Computed values

Task: estimate the r²SCAN+rVV10 result for a vacancy of W in free-standing monolayer WSe2 (2H) under 2% biaxial tension (remark: not checked against measurements).
Answer: formation energy when neutral (from bcc W) 5.18 eV, formation energy when neutral (W-rich) 5.18 eV and formation energy when neutral (Se-rich) 3.59 eV

Task: estimate the r²SCAN-D4//ωB97X-D3(BJ) result for the gas-phase dissociative electron attachment e⁻ + Zr(MeCp)2 → Zr(MeCp) + MeCp⁻ (remark: not checked against measurements; a ground state's spin is unsure).
Answer: thermochemical threshold energy at 0 K 3.00 eV

Q: What does r²SCAN+rVV10 give for HCHO adsorbed on bare Mo(110) (coverage 0.89 per nm², intact)?
A: The deformation energy of the surface is 0.16 eV, the deformation energy of the adsorbate is 2.59 eV, the interaction energy of the deformed adsorbate and surface is -5.43 eV, the nonlocal dispersion term of the adsorption energy is -0.25 eV, the zero-point energy change on adsorption is 0.04 eV and the highest harmonic wavenumber of the adsorbate is 3020 cm-1.

Q: What does r2SCAN meta-GGA give for a Zn atom (bonded to 4 O; 3.98 Å from the defect) at an O vacancy holding one H (charge +1; as H on metal; the missing O was bonded to 2 In and 1 Zn; nearest metals In at 2.0 Å, Zn at 2.1 Å, In at 2.2 Å, In at 3.1 Å and Zn at 3.7 Å) in amorphous InZnO_x (In/Zn = 1/1) (remark: not checked against measurements; a learned potential made the glass; without the cell's charged background, about 0.2 eV higher per unit of positive charge; with the core hole its sign may differ)?
A: The initial-state Zn 1s binding-energy shift (relative to its element's mean in the defect-free film) is 0.03 eV and the initial-state Zn 1s binding-energy shift (relative to the same atom without the defect) is 0.04 eV.

Q: What does r²SCAN with semicore states give for a Zn atom (bonded to 4 O at 1.88 to 2.36 Å) in amorphous InGaZnO4 (cooled at 3 K/ps) (defect-free, quenched sample 3) (remark: such values missed their lab check; a learned potential made the glass)?
A: The quadrupole coupling C_Q of ⁶⁷Zn is 40.7 MHz.

Q: What does RPBE ΔSCF on r²SCAN+rVV10 geometries give for a surface Ir atom (bonded to H and 9 Ir; level with the adsorbate-free surface's top heavy atom; one of 3 alike) beside the adsorbed product of the step Ru(EtCp)2 → C14H17Ru* + H* (Ru(EtCp)2 dissociates at a C-H bond of an ethyl's CH3) on clean (111) surface of iridium (surface concentration Γ = 0.98 nm⁻²) (remark: its lab check passed, but had no case like this; the product may have lower forms)?
A: The core-level Ir 4f7/2 binding energy (from the Fermi level, calibrated to one measured line) is 60.32 eV and the core-level Ir 4f7/2 binding-energy shift (relative to the substrate's own line) is -0.49 eV.

Task: estimate the HSE06 ΔSCF on r²SCAN+rVV10 geometries result for a C atom (in C5H9O2; bonded to 2 O and C) of reacted tBuCOOH (split into C5H9O2 (on Si) and H (on O)) on dehydrated a-SiO<sub>2</sub> (strained, exposed Si sites, 1.4 free OH nm⁻²) (surface concentration Γ = 0.69 nm⁻²) (remark: its lab check passed, but had no case like this; one small patch, and a learned potential made the glass; the surface is metastable, as it has a lower form; other products may be lower; less sure, as electrons probably drifted into a level that the hole pulls down).
Answer: core-level C 1s binding energy (from the vacuum level of the adsorbate-free surface, calibrated to one measured line) 295.03 eV

Task: estimate the rev-vdW-DF2 result for the band of the bend of OH bonded to two Hf (mixed with the Hf-O stretch of OH bonded to two Hf; the 4th highest in wavenumber of 5 such; one mode per cell) at the reacting site after the step O-HfCl3* + H2O → O-HfCl2(OH)* + HCl (earlier: HfCl4 binds at O-H and loses Cl as HCl) on hydroxylated monoclinic HfO<sub>2</sub>(-111) slab carrying 2.3 bridging and 2.3 terminal OH groups per square nanometer (lateral cell size 1.3 nm²) (remark: not checked against measurements; the product may have lower forms).
Answer: infrared intensity (per cell, field normal to the surface) 3.3 km/mol

Task: estimate the DFT (PBEsol) result for a 4-atom Ni cluster on CH<sub>3</sub>-terminated Si(111), with one CH<sub>3</sub> per top-layer Si atom (lowest-energy structure found, unreacted with the surface) (remark: the same calculation in r2SCAN+rVV10 missed its lab check; may include a change of the surface itself; an atom lies within the surface; the flat form isn't level).
Answer: energy per atom relative to the bulk metal 0.60 eV, binding energy per atom against free atoms (positive if bound) 4.86 eV and energy to split into adsorbed clusters of 2 and 2 atoms 2.41 eV

Q: What does r²SCAN+rVV10 give for a short-circuited W(110)/Hf<sub>0.5</sub>Zr<sub>0.5</sub>O<sub>2</sub>(001)/W(110) capacitor with a polar Pca2_1 film (8 cation planes thick, ordered alloy, bcc W strained to fit the film, abrupt single-domain model, polarization counted from cubic fluorite, with 1/2 O removed and 1/2 F added for each outermost cation at its top interface, polarized toward the top interface) (remark: not checked against measurements)?
A: The out-of-plane zero-field polarization of the structure in the film's middle (counted from cubic fluorite) is 57.6 μC/cm², the electric displacement field in the film's middle is 58.0 μC/cm², the out-of-plane strain in the film's middle (relative to the bulk at the same in-plane lattice) is -0.3 % and the mean out-of-plane polar cation-anion offset in the bulk is 0.29 Å.

Task: estimate the HSE06-D3(BJ)//r²SCAN+rVV10 result for the reaction SnH4(g) → SnH3* + H* (dissociative adsorption) at two bonded surface atoms (bare Ge and bare Ge) on H/Ge(110) surface, H-covered everywhere but the reaction site (1.36 nm² slab cell) (remark: r2SCAN+rVV10 missed its lab check on barriers).
Answer: activation barrier (from the adsorbed state) 0.36 eV, transition-state energy (relative to the separated reactants) -0.23 eV, reverse barrier 1.92 eV and overall barrier (largest rise from any state to a later one) 0.36 eV

Q: What does r2SCAN meta-GGA give for an O atom (neighbours Ga at 1.89 Å (which has 5 O), Ga at 1.89 Å (5 O), In at 2.21 Å (6 O); 2.42 Å from the defect) at interstitial H (charge -1; as H on metal; nearest metals Zn at 1.6 Å, Ga at 1.9 Å, Zn at 2.3 Å, Ga at 2.8 Å and Ga at 3.0 Å) in amorphous indium gallium zinc oxide with an atomic ratio of In:Ga:Zn = 2:3:1 (remark: not checked against measurements; a learned potential made the glass; usually not the lowest form at this charge; without the cell's charged background, about 0.2 eV higher per unit of positive charge; with the core hole its sign may differ)?
A: The initial-state O 1s binding-energy shift (relative to its element's mean in the defect-free film) is -0.62 eV and the initial-state O 1s binding-energy shift (relative to the same atom without the defect) is -1.01 eV.

Task: estimate the r2SCAN meta-GGA result for a Ga atom (neighbours O at 1.82, 1.83, 1.86 and 1.88 Å; H at 2.19 Å; nearest metal Ga at 3.01 Å; 2.19 Å from the defect) at interstitial H (charge 0; as H on metal; nearest metals Zn at 1.9 Å, Ga at 1.9 Å, Ga at 2.2 Å, Ga at 2.9 Å and Zn at 2.9 Å) in amorphous GaZnO_x (Ga/Zn = 5/1) (remark: a learned potential made the glass; this method's Ga and In couplings were 30 to 70% too small in two measured radicals; the isotropic part lacks core polarization; this form is never the stable one in HSE06).
Answer: isotropic ⁶⁹Ga hyperfine coupling -58.7 MHz, principal ⁶⁹Ga hyperfine value (smallest in size) -56.6 MHz, principal ⁶⁹Ga hyperfine value (middle in size) -59.1 MHz and principal ⁶⁹Ga hyperfine value (largest in size) -60.2 MHz

Q: What does r²SCAN+rVV10 give for a free-standing (100) film of 16 cation layers cut from tetragonal (P42/nmc) ZrO2 (indexed on a 3.6 × 3.6 × 5.2 Å cell, bare) (remark: not checked against measurements)?
A: The spacing between cation layers 7 and 8 (counted from the surface, mean of both faces) is 1.731 Å and the spacing between cation layers 8 and 9 (counted from the surface, mean of both faces) is 1.854 Å.

Q: What does ωB97M-V/SMD//B3LYP-D4 give for the first transition state in the aqueous cleavage of the Si-O bond of SiF3-OPO(OH)2 (a cluster model of phosphosilicate glass) by HF (3 further explicit waters, etchant at 1 mol/L, associative path; at this point: Si-F forms and H transfer)?
A: The Si-O Wiberg bond order (bond to the leaving group) is 0.71, the intrinsic atomic orbital charge on the central Si is 2.11 e, the intrinsic atomic orbital charge on the leaving O is -0.98 e and the Si-F Wiberg bond order (forming bond) is 0.18.

Q: What does RPBE//r²SCAN+rVV10 give for the reaction PH3(g) → PH2* + H* (dissociative adsorption; PH2 goes to the Si atom and H to the Ga atom) at the two atoms of one dimer (bare Si and bare Ga) on clean Si(001)-(2×1) surface (2.36 nm² slab cell) (remark: r2SCAN+rVV10 missed its lab check on barriers; the adsorbed state is at another site)?
A: The activation barrier (from the adsorbed state) is 1.08 eV.